Task: estimate the transition-state theory with Eckart tunneling on ωB97M-V//ωB97X-D3(BJ) result for the gas-phase silylation Si(CH3)3(N(CH3)2) + Si2H6 → CH3N(CH3)Si(CH3)2SiH3 + SiH3CH3 (remark: not checked against measurements).
Answer: log₁₀ of the second-order rate constant (cm³ molecule⁻¹ s⁻¹) in the infinite-pressure limit at 100 °C -62.8, log₁₀ of the second-order rate constant (cm³ molecule⁻¹ s⁻¹) in the infinite-pressure limit at 200 °C -52.9, log₁₀ of the second-order rate constant (cm³ molecule⁻¹ s⁻¹) in the infinite-pressure limit at 300 °C -46.4 and log₁₀ of the second-order rate constant (cm³ molecule⁻¹ s⁻¹) in the infinite-pressure limit at 400 °C -41.8

Task: estimate the harmonic transition-state theory on rev-vdW-DF2 result for *MoO(C₆H₆) → *Mo(C₆H₆) + *O over Mo(110) (remark: this method missed its lab check on barriers; the saddle has no imaginary mode on a rigid slab; the barrier may be too low, as DFT didn't follow the whole path).
Answer: log10 of the rate constant of the forward reaction in s⁻¹ at 200 °C 3.6, log10 of the rate constant of the forward reaction in s⁻¹ at 300 °C 5.2, log10 of the rate constant of the forward reaction in s⁻¹ at 400 °C 6.3 and 300 °C reverse rate constant per site at unit coverages, log10(k/s⁻¹) 3.7

Task: estimate the DFT-r2SCAN result for C replacing O next to Al replacing In (CO–AlIn) in cubic indium oxide (charge +4, C1 symmetry, local vibrational mode: the 7th highest of 7 found about its light atoms, mostly of atoms other than the defect's C and Al, in a phonon gap) (remark: further local modes may be missing).
Answer: mode kinetic energy fraction on O at 1.77 Å from the defect Al atom (higher value of 2 such neighbors) 0.13, squared amplitude of the normalised mass-weighted eigenvector on one In atom at a distance of 2.85 Å from the defect Al 0.10, KE(defect Al)/KE(mode) 0.07, squared amplitude of the normalised mass-weighted eigenvector on one O atom at a distance of 1.75 Å from the defect Al 0.07 and proportion of the vibrational mode's kinetic energy carried by an O neighbour 1.77 Å away from the Al of the defect (lesser share of 2 such neighbours) 0.02

Q: What does HSE06+rVV10 on r2SCAN+rVV10 geometries give for one Au atom adsorbed on 4% biaxially tensile-strained free-standing pristine graphene (remark: not checked against measurements)?
A: The penetration barrier through the sheet from the landing site is 9.43 eV.

Task: estimate the rev-vdW-DF2 result for CH₃NH* → CH₃* + NH* on the Al-terminated γ-TiAl (110) surface (remark: this method missed its lab check).
Answer: E_a from the adsorbed reactant 1.72 eV

Q: What does LAK on r2SCAN geometries give for an O atom (bonded to 2 In and 1 Ga; 3.67 Å from the defect) at interstitial H (charge -1; as a hydroxyl; nearest metals Ga at 2.4 Å, Zn at 2.5 Å, Zn at 2.5 Å, In at 2.6 Å and Ga at 2.8 Å) in amorphous oxide with a metal composition of In:Ga:Zn = 1:2:1 (remark: such values missed their lab check; a learned potential made the glass; metals trap two of the electrons, and in HSE06 such forms are almost never as stable as charge +1)?
A: The oxygen-17 quadrupolar coupling C_Q is 4.95 MHz.

Task: estimate the RPBE//r2SCAN+rVV10 result for the reaction HfCp(NMe2)3 → Hf(C5H5)(NMe2)2* + NMe2* (HfCp(NMe2)3 = (cyclopentadienyl)tris(dimethylamido)hafnium) on clean C54-TiSi₂(001) (surface cell area 1.57 nm²) (remark: not checked against measurements; other bonds change too; the slab has a lower form).
Answer: ΔE_rxn (separated reactants → adsorbed products) 0.29 eV

Task: estimate the LAK result for MoAl5 [P6322] (r2SCAN structure).
Answer: G/A (ballistic) across (0001) 0.280 ×10¹⁵ S/m², G/A (ballistic) across (10-10) 0.310 ×10¹⁵ S/m², G/A (ballistic) across (11-20) 0.315 ×10¹⁵ S/m² and G/A (ballistic) across (10-11) 0.298 ×10¹⁵ S/m²

Q: What does DFT-HSE06 give for Fe replacing Ga (FeGa) in gallium nitride (GaN) (total spin moment of 5 μB in the 0 charge state and 4 μB in the -1 charge state) (remark: this level is far from its measurements)?
A: The acceptor ionization energy (0/-) is 2.72 eV and the (0/-) charge transition level below the CBM is 0.49 eV.
As measured, GaN (wurtzite, P63mc) has a defect level below the conduction band of 0.7 eV (for Fe, deep acceptor).

Task: estimate the r2SCAN with semicore states result for an O atom (bonded to 1 Ga and 3 Zn at 1.78 to 2.38 Å) in amorphous oxide with a metal composition of In:Ga:Zn = 1:1:4 (defect-free, melt-quenched sample 3) (remark: such values missed their lab check; a learned potential made the glass).
Answer: oxygen-17 quadrupolar coupling C_Q -4.48 MHz

Task: estimate the rev-vdW-DF2 result for an ordered monolayer of the amine C8H19N (R-NH2 → RNH2*, R = octyl) on bare TiN(100) (3.2 molecules per nm², 2 per cell) (remark: this kind of calculation missed its lab check).
Answer: film thickness from the topmost atom of the uncoated substrate to the topmost atom of the monolayer, ignoring hydrogen 7.9 angstrom

Q: What does r2SCAN+rVV10 give for isolated Rh atom on free-standing monolayer 1H-MoS₂ stretched biaxially by 6%, with two closest-spaced S vacancies on opposite faces (where the adatom comes to rest)?
A: The net Bader charge of Rh is -0.59 e, the Hirshfeld magnetic moment of Rh is 0.07 μB, the M_tot is 1 μB and the shortest Rh-Mo distance is 2.39 angstrom.

Task: estimate the detailed balance with unit sticking on r2SCAN+rVV10//rev-vdW-DF2 result for adsorbed CH₃NH₂ on Cu(111) (remark: the same calculation in rev-vdW-DF2 missed its lab check on binding energies).
Answer: log10 of the rate constant for desorption in s⁻¹ at 200 °C 6.5, log10 of the rate constant for desorption in s⁻¹ at 300 °C 8.1 and log10 of the rate constant for desorption in s⁻¹ at 400 °C 9.2

Task: estimate the LAK on r2SCAN geometries result for a Zn atom (bonded to 4 O; 3.66 Å from the defect) at an O vacancy (charge +2; the missing O was bonded to 3 In and 1 Zn; nearest metals Zn at 1.9 Å, In at 1.9 Å, In at 2.6 Å, In at 2.9 Å and In at 3.0 Å) in amorphous In-Ga-Zn oxide (In:Ga:Zn = 3:1:2) (remark: such values missed their lab check; a learned potential made the glass).
Answer: ⁶⁷Zn quadrupole coupling constant (C_Q) -26.3 MHz

Q: What does r2SCAN+rVV10 give for the reaction Si-N + NH3 → Si-NH2 + H-N of one molecule with one Si-N bond in hydrogenated amorphous SiCN with 21 atomic percent hydrogen (simulated as Si₄₆N₃₂C₂₆H₂₈) (at one 1.86 Å bond picked as typical, with the attacked Si bonded to 2 N and 2 C, and the leaving N to 3 Si at angles of 117° and 128° to the bond, in the product) (remark: the glass is a bond-switching model; other bonds change too)?
A: The net atomic charge on the attacked Si (Bader) is 2.81 e, the q_Bader(leaving N) is -1.95 e, the AIM charge on the nitrogen atom from the reactant molecule is -1.64 e and the net Bader charge on the transferring H is 0.38 e.

Q: What does DFT-r2SCAN give for an O atom (bonded to 3 In and 1 Ga; 3.14 Å from the defect) at an O vacancy (charge +2; the missing O was bonded to 2 In and 1 Ga; nearest metals In at 2.2 Å, In at 2.2 Å, Ga at 2.3 Å, Ga at 3.5 Å and Ga at 3.5 Å) in amorphous oxide of In and Ga in the atomic ratio 1:1 (remark: not checked against measurements; a learned potential made the glass; without the cell's charged background, about 0.2 eV higher per unit of positive charge; with the core hole its sign may differ)?
A: The initial-state oxygen 1s core-electron binding energy minus its mean value in the film without defects is 0.74 eV and the initial-state ΔBE(O 1s) vs. the same atom without the defect is 0.19 eV.